DFT results

HSE06 (partly with r2SCAN force constants) + T-matrix and Boltzmann transport run on wurtzite GaN (P63mc), B on N's site, charge +4, B relaxed off the site, like an interstitial beside a vacancy, no free-carrier scattering, 1e20 defects/cm³ (remark: the same calculation in r2SCAN missed its lab check on dopants that give free carriers; the defect's scattering is probably a little low; from a small supercell, whose images affect the defect strongly; the force constants are rough) finished: average defect scattering rate of 1 THz phonons from the force-constant difference alone = 0.72 ns⁻¹, average defect scattering rate of 1.5 THz phonons from the force-constant difference alone = 6.4 ns⁻¹, average defect scattering rate of 2 THz phonons from the force-constant difference alone = 89 ns⁻¹, average defect scattering rate of 3 THz phonons from the force-constant difference alone = 220 ns⁻¹, average defect scattering rate of 4 THz phonons from the force-constant difference alone = 140 ns⁻¹, average defect scattering rate of 6 THz phonons from the force-constant difference alone = 180 ns⁻¹
r2SCAN + T-matrix and Boltzmann transport run on cubic diamond (carbon), Au_C, defect density 1e20 cm-3, -1 charge state, 2 unpaired spins, electron-phonon scattering not included (remark: this method missed its lab check on dopants that give free carriers; leaves out scattering by the defect's spin or reorientation; rough, as its spin state depends on the k-points) finished: average defect scattering rate of 4 THz phonons from the force-constant difference alone = 11 ns⁻¹, average defect scattering rate of 6 THz phonons from the force-constant difference alone = 170 ns⁻¹, average defect scattering rate of 8 THz phonons from the force-constant difference alone = 670 ns⁻¹, average defect scattering rate of 12 THz phonons from the force-constant difference alone = 130 ns⁻¹, average defect scattering rate of 16 THz phonons from the force-constant difference alone = 180 ns⁻¹, average defect scattering rate of 24 THz phonons from the force-constant difference alone = 120 ns⁻¹
PBEsol (partly with r2SCAN force constants) + T-matrix and Boltzmann transport run on bixbyite In2O3 (Ia-3), interstitial Fe, charge +2, 4 unpaired electrons, no free-carrier scattering, 1e20 defects/cm³ (remark: the same calculation in r2SCAN missed its lab check on dopants that give free carriers; the defect's scattering is probably a little low; leaves out scattering by the defect's spin or reorientation; rough, as an atom is too loosely held to be harmonic) finished: average defect scattering rate of 0.5 THz phonons from the force-constant difference alone = 0.25 ns⁻¹, average defect scattering rate of 1 THz phonons from the force-constant difference alone = 5.7 ns⁻¹, average defect scattering rate of 1.5 THz phonons from the force-constant difference alone = 58 ns⁻¹, average defect scattering rate of 2 THz phonons from the force-constant difference alone = 140 ns⁻¹, average defect scattering rate of 3 THz phonons from the force-constant difference alone = 110 ns⁻¹, average defect scattering rate of 4 THz phonons from the force-constant difference alone = 87 ns⁻¹
HSE06 (partly with r2SCAN force constants) + T-matrix and Boltzmann transport run on 4H-carborundum, Y_C, 4H phase, Y displaced from the quasi-cubic C site on relaxation, +2 charge state with 1 unpaired spin, 1×10²⁰ defects per cm³, without phonon-electron scattering (remark: the same calculation in r2SCAN missed its lab check on dopants that give free carriers; the defect's scattering is probably a little low; leaves out scattering by the defect's spin or reorientation; from a small supercell, whose images affect the defect strongly) finished: average defect scattering rate of 2 THz phonons from the force-constant difference alone = 0.58 ns⁻¹, average defect scattering rate of 3 THz phonons from the force-constant difference alone = 3.6 ns⁻¹, average defect scattering rate of 4 THz phonons from the force-constant difference alone = 20 ns⁻¹, average defect scattering rate of 6 THz phonons from the force-constant difference alone = 200 ns⁻¹, average defect scattering rate of 8 THz phonons from the force-constant difference alone = 220 ns⁻¹, average defect scattering rate of 12 THz phonons from the force-constant difference alone = 240 ns⁻¹
HSE06 (partly with r2SCAN force constants) + T-matrix and Boltzmann transport run on zinc-blende GeSi (F-43m), Ca on Si's site, ordered model, neutral, Ca relaxed off the site, 1e20 defects/cm³ (remark: the same calculation in r2SCAN missed its lab check; rough, as its electronic state depends on the k-points; the real, disordered material conducts heat much less well; rough, as it relaxed to another structure than r2SCAN's; that move may be an artifact of one k-point; rough, as its distortion may be an artifact of one k-point) finished: average defect scattering rate of 0.5 THz phonons from the force-constant difference alone = 0.25 ns⁻¹, average defect scattering rate of 1 THz phonons from the force-constant difference alone = 5.7 ns⁻¹, average defect scattering rate of 1.5 THz phonons from the force-constant difference alone = 91 ns⁻¹, average defect scattering rate of 2 THz phonons from the force-constant difference alone = 210 ns⁻¹, average defect scattering rate of 3 THz phonons from the force-constant difference alone = 170 ns⁻¹, average defect scattering rate of 4 THz phonons from the force-constant difference alone = 120 ns⁻¹
PBEsol (partly with r2SCAN force constants) + T-matrix and Boltzmann transport run on zinc-blende AlAs (F-43m), Sb on Al's site, charge +2, no free-carrier scattering, 1e20 defects/cm³ (remark: the same calculation in r2SCAN missed its lab check on dopants that give free carriers; the defect's scattering is probably a little low; from a small supercell, whose images affect the defect strongly) finished: average defect scattering rate of 0.5 THz phonons from the force-constant difference alone = 0.0054 ns⁻¹, average defect scattering rate of 1 THz phonons from the force-constant difference alone = 0.15 ns⁻¹, average defect scattering rate of 1.5 THz phonons from the force-constant difference alone = 0.99 ns⁻¹, average defect scattering rate of 2 THz phonons from the force-constant difference alone = 11 ns⁻¹, average defect scattering rate of 3 THz phonons from the force-constant difference alone = 42 ns⁻¹, average defect scattering rate of 4 THz phonons from the force-constant difference alone = 24 ns⁻¹
r2SCAN + T-matrix and Boltzmann transport run on boron nitride (BN) (F-43m), As_B, neutral, defect concentration 1 × 10²⁰ cm⁻³ (remark: this method missed its lab check) finished: average defect scattering rate of 3 THz phonons from the force-constant difference alone = 0.44 ns⁻¹, average defect scattering rate of 4 THz phonons from the force-constant difference alone = 1.5 ns⁻¹, average defect scattering rate of 6 THz phonons from the force-constant difference alone = 11 ns⁻¹, average defect scattering rate of 8 THz phonons from the force-constant difference alone = 84 ns⁻¹, average defect scattering rate of 12 THz phonons from the force-constant difference alone = 190 ns⁻¹, average defect scattering rate of 16 THz phonons from the force-constant difference alone = 140 ns⁻¹
PBEsol (partly with r2SCAN force constants) + T-matrix and Boltzmann transport run on α-gallia (R-3c), Zn_Ga, 1×10²⁰ cm⁻³ of defects in the -1 charge state, neglecting phonon-carrier scattering (remark: the same calculation in r2SCAN missed its lab check on dopants that give free carriers; the defect's scattering is probably a little low) finished: average defect scattering rate of 1.5 THz phonons from the force-constant difference alone = 0.17 ns⁻¹, average defect scattering rate of 2 THz phonons from the force-constant difference alone = 0.59 ns⁻¹, average defect scattering rate of 3 THz phonons from the force-constant difference alone = 7.6 ns⁻¹, average defect scattering rate of 4 THz phonons from the force-constant difference alone = 25 ns⁻¹, average defect scattering rate of 6 THz phonons from the force-constant difference alone = 33 ns⁻¹, average defect scattering rate of 8 THz phonons from the force-constant difference alone = 69 ns⁻¹
HSE06 (partly with r2SCAN force constants) + T-matrix and Boltzmann transport run on wurtzite indium(III) nitride (P63mc), F_N, 1×10²⁰ cm⁻³ of defects in the +2 charge state, neglecting phonon-carrier scattering (remark: the same calculation in r2SCAN missed its lab check on dopants that give free carriers; the defect's scattering is probably a little low) finished: average defect scattering rate of 0.5 THz phonons from the force-constant difference alone = 0.012 ns⁻¹, average defect scattering rate of 1 THz phonons from the force-constant difference alone = 0.27 ns⁻¹, average defect scattering rate of 1.5 THz phonons from the force-constant difference alone = 2.6 ns⁻¹, average defect scattering rate of 2 THz phonons from the force-constant difference alone = 38 ns⁻¹, average defect scattering rate of 3 THz phonons from the force-constant difference alone = 61 ns⁻¹, average defect scattering rate of 4 THz phonons from the force-constant difference alone = 50 ns⁻¹
r2SCAN + T-matrix and Boltzmann transport run on zinc-blende GaAs (F-43m), interstitial Mg, charge +2, no free-carrier scattering, 1e20 defects/cm³ (remark: this method missed its lab check on dopants that give free carriers; the defect's scattering is probably a little low) finished: average defect scattering rate of 0.5 THz phonons from the force-constant difference alone = 0.0054 ns⁻¹, average defect scattering rate of 1 THz phonons from the force-constant difference alone = 0.13 ns⁻¹, average defect scattering rate of 1.5 THz phonons from the force-constant difference alone = 1.3 ns⁻¹, average defect scattering rate of 2 THz phonons from the force-constant difference alone = 21 ns⁻¹, average defect scattering rate of 3 THz phonons from the force-constant difference alone = 59 ns⁻¹, average defect scattering rate of 4 THz phonons from the force-constant difference alone = 52 ns⁻¹
r2SCAN + T-matrix and Boltzmann transport run on magnesia (MgO) (Fm-3m), Ge_Mg, neutral, defect concentration 1 × 10²⁰ cm⁻³ (remark: this method missed its lab check) finished: average defect scattering rate of 2 THz phonons from the force-constant difference alone = 0.12 ns⁻¹, average defect scattering rate of 3 THz phonons from the force-constant difference alone = 0.74 ns⁻¹, average defect scattering rate of 4 THz phonons from the force-constant difference alone = 3.2 ns⁻¹, average defect scattering rate of 6 THz phonons from the force-constant difference alone = 82 ns⁻¹, average defect scattering rate of 8 THz phonons from the force-constant difference alone = 100 ns⁻¹, average defect scattering rate of 12 THz phonons from the force-constant difference alone = 130 ns⁻¹
PBEsol (partly with r2SCAN force constants) + T-matrix and Boltzmann transport run on IGZO (ZnInGaO4) (R3m), Ge_Ga, ordered model, q = +1, n_def = 1×10²⁰ cm⁻³, without phonon-carrier scattering (remark: the same calculation in r2SCAN missed its lab check on dopants that give free carriers; the defect's scattering is probably a little low; the real, disordered material conducts heat much less well) finished: average defect scattering rate of 0.5 THz phonons from the force-constant difference alone = 0.0025 ns⁻¹, average defect scattering rate of 1 THz phonons from the force-constant difference alone = 0.034 ns⁻¹, average defect scattering rate of 1.5 THz phonons from the force-constant difference alone = 0.15 ns⁻¹, average defect scattering rate of 2 THz phonons from the force-constant difference alone = 0.56 ns⁻¹, average defect scattering rate of 3 THz phonons from the force-constant difference alone = 8.0 ns⁻¹, average defect scattering rate of 4 THz phonons from the force-constant difference alone = 8.8 ns⁻¹